Simulation summary

We ran r2SCAN+rVV10 on Cs2MgSnS4 (No. 5) and found that its magnetic moment per atom is 0.00 μB/atom.
We ran r2SCAN+rVV10 on BiCo2SbS2 (P21) and found that its calculated E_g is 0.56 eV.
When an interstitial H atom in lanthanum orthovanadate (No. 88) is calculated with the study of a defect (r2SCAN, against HSE06's band edges), the defect formation energy for a midgap Fermi level, minimized over the allowed atomic chemical potentials is 0.46 eV.
When CsK2Sc9Te12 (No. 12) is calculated with r2SCAN+rVV10, the E_surf for the lowest-energy termination of the most easily formed face is 0.36 J/m2 and the work function ϕ of the energetically favoured termination of the easiest-to-form crystal face is 0.78 eV.
When HoIrSb (No. 62) is calculated with r2SCAN meta-GGA, the crystallographic density D_x is 12.68 g/cm3 and the D(E_F) is 0.429 per eV per atom.
When GaAl3O6 (No. 51) is calculated with HSE06 hybrid DFT, the formation enthalpy is -2.82 eV/atom.
We ran the study of adsorption in HSE06 (starting from r2SCAN's structures) on the (110) facet of MgNiP2O7 (No. 5) (remark: on one of two sides that nearly tie) and found that its E_ads of H2O (HSE06) is -0.94 eV and its ΔE_ad(CO) − ΔE_ad(H2O) from hybrid DFT (HSE06) is 0.42 eV.
When the (110) facet of Ac3O3(BO3) (No. 36) is calculated with r2SCAN meta-GGA, the ionisation energy is 3.76 eV.
When Ca3MgSe4 (No. 221) is calculated with r2SCAN+rVV10, the formation enthalpy is -2.08 eV/atom.
When Ga2Al5IrO12 (P-1) (carriers: electrons) is calculated with HSE06 with spin-orbit coupling where it matters, at 300 K, the electron density-of-states effective mass (HSE06) is 0.40 m₀.
We ran r2SCAN+rVV10 on NaLiIn2Te4 (No. 166) and found that its bulk modulus K is 35 GPa.
We ran r2SCAN meta-GGA on the (21-30) facet of Y4InN3 (No. 194) and found that its surface energy γ is 1.46 J/m2.